Calculated properties

Task: estimate the DFT-PBEsol result for a (11-20) slab of FeCoPt (P-6m2) (t<sub>film</sub> = 8.2 Å).
Answer: net spin moment 1.7 Bohr magnetons per atom

Q: What does DFT-PBEsol give for a (10-11) film of Zr<sub>3</sub>O<sub>2</sub> (about 12 Å thick, with titanium in place of the outermost zirconium)?
A: The net spin moment is 0.1 Bohr magnetons per atom.

Task: estimate the DFT-r2SCAN result for CoPd2 (Immm).
Answer: net spin moment 0.9 Bohr magnetons per atom

Q: What does v2-sregTM give for Cr<sub>2</sub>TiHf<sub>2</sub>N<sub>5</sub> (Imm2)?
A: The net spin moment is 0.5 Bohr magnetons per atom.

Q: What does DFT-PBEsol give for Co3AlCu3 (Cm)?
A: The net spin moment is 0.7 Bohr magnetons per atom.

Q: What does DFT-r2SCAN give for a (001) slab of Co<sub>4</sub>Ni<sub>5</sub> (I4/mmm) (t<sub>film</sub> = 6.9 Å)?
A: The net spin moment is 1.3 Bohr magnetons per atom.

Q: What does BEEF-vdW give for ZrMn<sub>6</sub>AlIn<sub>5</sub> (P-6m2)?
A: The net spin moment is 1.3 Bohr magnetons per atom.

Task: estimate the DFT-r2SCAN result for PtNi<sub>4</sub> (I4/m).
Answer: net spin moment 0.7 Bohr magnetons per atom

Task: estimate the WC result for Co<sub>6</sub>CuAg (Pmm2).
Answer: net spin moment 1.3 Bohr magnetons per atom

Q: What does DFT-r2SCAN give for Ni<sub>8</sub>CuAu (C2/m)?
A: The net spin moment is 0.6 Bohr magnetons per atom.

Q: What does SCAN+rVV10 give for VPt<sub>3</sub> (Pm-3m)?
A: The net spin moment is 0.4 Bohr magnetons per atom.
As measured, it has a saturation moment per atom of 0.0253 μB (Cu3Au type, atomically ordered).

Q: What does PBEsol+SOC give for a (100) slab of RhNi<sub>3</sub> (I4/mmm) (t<sub>film</sub> = 3.5 Å)?
A: The net spin moment is 0.8 Bohr magnetons per atom.

Q: What does AM05 give for a (110) film of Co<sub>2</sub>Pt (~7 Å slab cut parallel to {100} of the cubic parent structure, with Fe occupying the outermost Co sites)?
A: The net spin moment is 1.6 Bohr magnetons per atom.

Q: What does DFT-PBEsol give for PuOI (P4/nmm)?
A: The net spin moment is 1.7 Bohr magnetons per atom.

Q: What does DFT (LDA) give for a (100) slab of CrGeO<sub>4</sub> (I4<sub>1</sub>md) (t<sub>film</sub> = 9.3 Å)?
A: The net spin moment is 0.3 Bohr magnetons per atom.

Q: What does BEEF-vdW give for Ni<sub>5</sub>Cu<sub>2</sub>Au<sub>2</sub> (Immm)?
A: The net spin moment is 0.2 Bohr magnetons per atom.

Q: What does WC give for the (100) surface of Hf2TiCrN4 (I-4m2) (6.6 Å film)?
A: The net spin moment is 0.4 Bohr magnetons per atom.

Task: estimate the DFT-r2SCAN result for Co<sub>2</sub>Ni (I4/mmm).
Answer: net spin moment 1.4 Bohr magnetons per atom

Task: estimate the MS-B86bl result for PdNi4Cu4 (I4/mmm).
Answer: net spin moment 0.2 Bohr magnetons per atom

Task: estimate the DFT-HSE06 result for a (010) slab of RhNiCu<sub>2</sub> (C2/m) (t<sub>film</sub> = 7.7 Å).
Answer: net spin moment 0.5 Bohr magnetons per atom

Q: What does HISS give for the (100) surface of IrCo7Ni2 (C2/m) (6.2 Å film)?
A: The net spin moment is 1.7 Bohr magnetons per atom.

Task: estimate the r²SCAN+D4 result for CuSO<sub>4</sub> (P2<sub>1</sub>/m) (remark: not the ground state).
Answer: net spin moment 0.2 Bohr magnetons per atom

Q: What does DFT-PBEsol give for the (010) surface of Ti5FeN6 (C2/m) (13.4 Å film) (remark: not the ground state)?
A: The net spin moment is 0.3 Bohr magnetons per atom.

Q: What does DFT (LDA) give for BaIrPtO<sub>6</sub> (P312)?
A: The net spin moment is 0.3 Bohr magnetons per atom.